formula  system  method  remark  result
amorphous SiO2 with 4.1 OH per nm²  band of the antisymmetric C-H stretch of CH2 bonded to C and N (the lower in wavenumber of 2 such; one mode per cell) at the reacting site before the step O-H* + (O)2Hf(NEtMe)2* → (O)3Hf(NEtMe)* + HNEtMe (earlier: Hf(NEtMe)4 binds at O-H and loses NEtMe as HNEtMe, then the grafted group loses NEtMe as HNEtMe to another O-H), 1.5 nm² cell  DFT (PBEsol)  one small patch, and a learned potential made the glass  average length of the stretching bonds 1.113 Å
aminated monoclinic HfO2(001) with 3.8 bridging NH2 and 3.8 bridging OH per square nanometre  band of the symmetric N-H stretch of NH2 bonded to two Hf (3 modes per cell) at the reacting site before the step N-H* + HfCl4 → N-HfCl3* + HCl, 1.1 nm² cell  DFT (PBEsol)  not checked against measurements  absolute IR intensity A per cell (E-field perpendicular to the surface) 5.1 km/mol